{"compound": "CuCl(110)", "system": "ligand transfer Cl* + SiI(CH3)3 → I* + SiCl(CH3)3, which hands I to a top Cu atom (originally bonded to 3 Cl), 1.60 nm² cell", "method": "HSE06-D3(BJ)//r²SCAN+rVV10", "remark": "r2SCAN+rVV10 missed its lab check on barriers; the whole slab distorted, so it may not be the real surface", "activation barrier (from the adsorbed state) [eV]": 1.24, "transition-state energy (relative to the separated reactants) [eV]": 0.28, "reverse barrier (from the adsorbed products) [eV]": 0.95, "overall barrier (largest rise from any state to a later one, desorption included) [eV]": 1.24}